DFT results

formula  system  functional  remark  result
wurtzite ZnO  Ru interstitial defect  HSE  this charge state isn't settled  shortest Ru–O bond length, q = +4 1.89 Å; shortest Ru–O bond length, q = +3 1.99 Å; shortest Ru–O bond length, q = +2 2.11 Å; shortest Ru–O bond length, q = +1 1.92 Å; shortest Ru–O bond length, q = 0 1.92 Å
baddeleyite-type HfO2  Ru incorporated on the Hf sublattice  HSE  -  shortest Ru–O bond length, q = -1 1.99 Å; displacement of Ru from the lattice site in charge state -1 0.22 Å; shortest Ru–O bond length, q = -2 2.03 Å; displacement of Ru from the lattice site in charge state -2 0.32 Å; shortest Ru–O bond length, q = -4 2.05 Å; displacement of Ru from the lattice site in charge state -4 0.54 Å